Computed values

SevenNet-l3i5 (machine-learned potential) run on IrV2Te6 (No. 12), (1 1 0)-oriented surface, 7.7 Å film finished: surface energy per unit area = 0.6 J/m2
DFT-r2SCAN run on ordered Sn0.2Ge0.8S0.8Te0.2 (No. 160), (11-20)-oriented surface, 3.9 Å film finished: E_vac − E_VBM = 5.1 eV
mBEEF run on AlRh2Ta (No. 139), (1 0 0)-oriented surface, 10.1 Å film finished: N(E) within ~0.2 eV of E_F = 0.608 states/eV per atom
optPBE-vdW run on CuFeZn2Na4F12 (No. 8) finished: theoretical bandgap energy = 0.0 eV
DFT-PBEsol run on Mo3Ta (No. 123), lead replacing molybdenum (site 1 of 4), 1 in 24 finished: N(E) within ~0.4 eV of E_F = 0.576 states/eV per atom
HSE03 run on W3Nb2Ta (No. 123) finished: theoretical bandgap energy = 0.0 eV
r2SCAN+D3(BJ) run on AgPdYMg (No. 216), (1 1 0)-oriented surface, 16.8 Å film finished: N(E) within ~0.2 eV of E_F = 0.621 states/eV per atom
DFT-PBEsol run on ordered ScZrSe0.5S2.5 (No. 6) finished: E_form = -1.7 eV/atom
r2SCAN+SOC run on Pb3S2Se (No. 71), (0 1 0)-oriented surface, 12.0 Å film (remark: doubtful: it includes the strain energy of another functional's geometry) finished: surface energy per unit area = 0.1 J/m2
DFT-PBEsol run on GaIrSc (No. 62), (0 0 1)-oriented surface, 3.7 Å film finished: N(E) within ~0.2 eV of E_F = 0.469 states/eV per atom
r2SCAN+D4 run on Ga4Cu4Ca3 (No. 217), (0 0 1)-oriented surface, 11.1 Å film finished: work function φ = 4.3 eV
DFT-r2SCAN run on Fe13Si2 (No. 12), (0 0 1)-oriented surface, 14.0 Å film finished: N(E) within ~0.2 eV of E_F = 0.656 states/eV per atom, spin polarisation near the Fermi level = -46.51 %, maximum atom-resolved spin moment = 3.158 μB
DFT-r2SCAN run on Ni2Ca2Ge, (100) thin film, about 9 Å thick (on the ordered crystal's own axes), with Sr for the outermost Ca finished: theoretical bandgap energy = 0.0 eV
HISS run on VNbTa2N4 (No. 25) finished: N(E) within ~0.4 eV of E_F = 0.033 states/eV per atom
r2SCAN+rVV10 run on Sn4Ru (No. 68) finished: theoretical bandgap energy = 0.0 eV
DFT-r2SCAN run on Ga2InP2As (No. 156), neutral missing phosphorus atom (site 1 of 4), 36-atom cell, from the pure elements finished: formation enthalpy = 3.7 eV
PET-OMat-S (machine-learned potential) run on TaMnRuGa (F-43m), (110) surface, 6.4 Å film finished: surface energy per unit area = 2.0 J/m2
DFT-HSE06 run on chalcopyrite-ordered In0.5Ga0.5As, (1 1 0)-oriented surface, 12.5 Å film finished: mean nearest-neighbour (NN) spacing = 2.496 Å, slab thickness between the outermost nuclei = 11.13 Å, closest atom–atom distance = 2.424 Å
MACE-MPA-0 (machine-learned potential) run on Al4CuCo3 (No. 10) finished: E_form = -0.4 eV/atom
rev-vdW-DF2 run on ZnSnSe2 (No. 31) (remark: doubtful: the k-mesh, or the interpolation on it, may be too coarse) finished: R(589 nm) = 46.52 %, refractive index at 589 nm = 3.712, k at 589 nm = 2.358
DFT-HSE06 run on Cu2MgSiSTe3 (No. 8) finished: E_form = -0.5 eV/atom
r2SCAN+SOC run on GaZn2Sc3 (No. 123), (1 1 0)-oriented surface, 9.3 Å film finished: N(E) within ~0.2 eV of E_F = 0.999 states/eV per atom
DFT-r2SCAN run on Al5Ni2RhRu2 (No. 99), neutral missing ruthenium atom (8-fold site), 40-atom cell, from the pure elements finished: formation enthalpy = 1.5 eV
RS-DDH run on ordered W0.5Mo0.5SeTe (No. 164) finished: theoretical largest E_g near the Fermi energy = 0.994 eV, theoretical occupied-unoccupied gap = 0.994 eV
DFT-PBEsol run on MoNb4Ge3 (No. 140), (1 0 1)-oriented surface, 6.8 Å film finished: surface energy per unit area = 2.2 J/m2
CAM-B3LYP run on tsumoite (BiTe) (remark: doubtful) finished: theoretical largest E_g near the Fermi energy = 1.549 eV, theoretical occupied-unoccupied gap = 1.549 eV
DFT-r2SCAN run on W3NbSe4Te4 (No. 156), neutral missing tellurium atom (site 3 of 4), 36-atom cell finished: N(E) within ~0.4 eV of E_F = 0.176 states/eV per atom
r2SCAN+D3(BJ) run on Pt3TiS3Se5 (No. 8), bismuth replacing selenium (site 5 of 5), 1 in 10 finished: lattice constant a = 22.51 Å, lattice constant b = 3.630 Å, c = 6.202 Å, mean dopant-site bond length (CN = 3) = 2.731 Å, relative change in volume per atom = -0.480 %
DFT-r2SCAN run on cotunnite HfO2 (Pnma), (010) surface, 6.6 Å film finished: surface energy per unit area = 1.0 J/m2
r2SCAN+rVV10 run on Ni12Sc2P7 (No. 174) finished: N(E) within ~0.4 eV of E_F = 0.504 states/eV per atom
PET-OMat-S (machine-learned potential) run on Cu2Sr5O8 (No. 139), neutral missing strontium atom (site 1 of 2), 45-atom cell, from the pure elements finished: formation enthalpy = 5.4 eV
DFT-PBEsol run on PtSnV2S7Te (No. 8) finished: mean atomic volume = 21 Å3/atom